{"formula": "ordered InAs0.5P0.5", "sg": "Cm", "xc": "PET-OMat-S (machine-learned potential)", "mixing enthalpy with respect to P63mc InP and P63mc InAs [meV per atom]": 7.108}
{"formula": "Cu2GaBSe4", "sg": "I-4", "xc": "DFT (LDA)", "calculated bandgap [eV]": 1.00}